Simulation summary

one Ga atom on free-standing graphene with a Stone-Wales defect, where it lands by r²SCAN+rVV10 (remark: the spin state depends on the k-mesh) -> Hirshfeld moment of Ga 0.08 μB, net spin moment 0 μB